Calculated properties

An N atom (bonded to 2 C and Zr, and to Mg of the surface; one of 3 alike) of intact adsorbed Zr(NEtMe)4 on bare MgO(100) (coverage 0.71 per nm²) was studied in r2SCAN on r2SCAN+rVV10 geometries, where its Q_Bader of N (ground state) equals -1.31 e, its Bader charge on core-ionised N, counting the hole's positive charge equals -1.22 e, its Bader electrons gained by the adsorbate upon core-hole creation (overestimates the charge transfer) equals 0.14 and its CLS_max − CLS_min for N 1s over like atoms (initial state) equals 0.21 eV. Within optB88-vdW//rev-vdW-DF2, Ni(CO)4/NiSi2(111) (Si-terminated) (remark: the same calculation in rev-vdW-DF2 missed its lab check on binding energies) is found to have a G_ads (harmonic), 10 Pa, 200 °C of 0.71 eV, a G_ads (harmonic), 10 Pa, 300 °C of 0.95 eV and a G_ads (harmonic), 10 Pa, 400 °C of 1.18 eV. gaseous Rh(hfac)(cod) (name: (1,5-cyclooctadiene)(hexafluoroacetylacetonato)rhodium) was studied in ωB97X-D3(BJ), where its charge on the Rh atom from Hirshfeld population analysis (HPA) equals 0.34 e, its Hirshfeld charge on the hexafluoroacetylacetonato ligand equals -0.34 e and its Hirshfeld charge on the 1,5-cyclooctadiene ligand equals 0.00 e. hydroxylated m-HfO2(-111) with 2.3 terminal OH, 2.3 bridging OH and 2.3 H2O per nm² was studied in PBEsol ΔSCF on r2SCAN+rVV10 geometries (remark: its lab check passed, but had no case like this; its calibration, in a metal, may not carry over), where its BE(Hf 4f7/2) relative to E_vac for interior atoms ~5 Å beneath the surface (single-line experimental calibration) equals 20.50 eV.